Calculated properties

compound & symmetry & system & theory & remark & total magnetic moment per cell [μB] & largest atomic spin magnetic moment [μB] \\
\hline
In5AlAs3Sb3 & P3m1 & neutral In-on-Sb antisite (site 2 of 3), 36-atom cell & vdW-DF2 & doubtful & 0.432 & 0.055 \\
trigonal RaFeTeO$_6$ & P312 & neutral F interstitial, supercell size: 27 atoms & DFT-PBEsol & - & 7 & 1.825 \\
Sn2F3Cl & P213 & S substituting for Cl, 1 in 4 & DFT (LDA) & doubtful & 0.192 & 0.057 \\
NaSrLaBr6 & P3 & neutral Br interstitial, 27-atom cell & GAM & - & 1 & 0.401 \\